DFT results

BaCa$_2$Ag [P4/mmm]
functional: r²SCAN
volumetric mass density: 3.569 g/cm^3
mean NN distance: 3.377 Å
lattice parameter a: 3.826 Å
lattice parameter c: 10.34 Å
⟨d⟩ from the Ag site to its 8 NNs: 3.228 Å

Sr2La4Pd3Pt3 [I4/mmm]
functional: r²SCAN
volumetric mass density: 9.094 g/cm^3
mean NN distance: 3.115 Å
lattice parameter a: 5.205 Å
lattice parameter c: 22.04 Å
⟨d⟩ from the Sr site to its 14 NNs: 3.486 Å

ScW$_2$B$_4$ [Immm]
functional: r²SCAN
volumetric mass density: 10.83 g/cm^3
mean NN distance: 2.056 Å
lattice parameter a: 3.110 Å
lattice constant b: 3.269 Å
lattice parameter c: 13.75 Å
⟨d⟩ from the W site to its 7 NNs: 2.363 Å

LiBaAlSb$_2$ [I$\bar{4}$m2]
functional: r²SCAN
volumetric mass density: 4.889 g/cm^3
mean NN distance: 2.942 Å
lattice parameter a: 4.395 Å
lattice parameter c: 14.59 Å
⟨d⟩ from the Al site to its 8 NNs: 2.932 Å

LaLuZrGa$_2$ [F222]
functional: GGA-PBEsol
volumetric mass density: 7.551 g/cm^3
mean NN distance: 2.814 Å
average bond length from Lu to its 8 closest atoms: 2.993 Å
average bond length from Zr to its 8 closest atoms: 2.993 Å

Sc$_4$PAsBiSb [P2/m]
functional: r²SCAN
volumetric mass density: 5.633 g/cm^3
mean NN distance: 2.766 Å
lattice parameter a: 6.868 Å
lattice constant b: 3.962 Å
lattice parameter c: 7.059 Å
angle β between the conventional lattice vectors a and c: 108.9 degrees

PdNi$_5$ [P$\bar{6}$m2]
functional: r²SCAN
volumetric mass density: 9.650 g/cm^3
mean NN distance: 2.454 Å
lattice parameter a: 2.550 Å
lattice parameter c: 12.22 Å
⟨d⟩ from the Pd site to its 12 NNs: 2.605 Å

Mg$_2$Hg$_2$S$_3$Se [P3m1]
functional: HSE
volumetric mass density: 5.156 g/cm^3
mean NN distance: 2.512 Å
lattice parameter a: 4.152 Å
lattice parameter c: 13.48 Å
⟨d⟩ from the Hg site to its 4 NNs: 2.584 Å